Calculated properties

Si-doped GaAlAs₂ (P-4m2, 1.4×10²¹ cm⁻³, 12.5% of Ga sites substituted), chemically ordered alloy, ordered neutral dopants, lattice constants fixed at pristine r2SCAN values, dopant site symmetry -42m; r2SCAN (remark: not checked against measurements); mean nearest-neighbor distance of Si 2.412 Å; displacement of Si from the lattice site 0.00 Å; mean nearest-neighbor distance of the replaced atom in the undoped host 2.460 Å
InN (P63mc) at a doping level of 2.0×10²¹ cm⁻³ (6.25% substitution of In by Si), periodic doping, neutral charge state, lattice vectors held at pristine r2SCAN values, 3m symmetry at the dopant; r2SCAN (remark: not checked against measurements); mean nearest-neighbor distance of Si 1.825 Å; shortest nearest-neighbor distance of Si 1.802 Å; longest nearest-neighbor distance of Si 1.833 Å; displacement of Si from the lattice site 0.03 Å; mean nearest-neighbor distance of the replaced atom in the undoped host 2.163 Å
AlP (F-43m) at 6.25% Si occupancy of the P site (1.5×10²¹ Si atoms per cm³), periodic doping, neutral charge state, lattice vectors held at pristine r2SCAN values, -43m symmetry at the dopant; r2SCAN (remark: not checked against measurements); mean nearest-neighbor distance of Si 2.416 Å; displacement of Si from the lattice site 0.00 Å; mean nearest-neighbor distance of the replaced atom in the undoped host 2.372 Å